First-principles data

short-circuited Al(001)/PbTiO₃(001)/Al(001) capacitor with a tetragonal P4mm film, 17 cation planes thick, ending in PbO, fcc Al strained to fit the film, abrupt single-domain model by r²SCAN+rVV10 (remark: not checked against measurements; sensitive to the k-mesh; a band edge is near the Fermi level in r2SCAN+rVV10, so carriers may spill into the film) -> out-of-plane electric field in the film (negative when opposite to the polarization) -1.2 MV/cm